Computed values

crystal, symmetry, case, method, remark, total energy minus that of the P-6m2 configuration in which 33% of pairs are unlike [meV per atom]
ordered GaTe0.5Se0.5, #156, "P3m1 ordering, 0% unlike pairs", r²SCANh, doubtful: it includes the strain energy of another functional's geometry, 0.747
ordered InTe0.5Se0.5, #187, "P-6m2 ordering, 0% unlike pairs", rev-vdW-DF2, -, 0.767